crystal	symmetry	functional	rigidity modulus [GPa]	elastic modulus (E) [GPa]
orthorhombic Mn3Ni intermetallic	Pmm2, orthorhombic	DFT-r2SCAN	46	120
edgarbaileyite (Hg6Si2O7)	-	r2SCAN+rVV10	25	67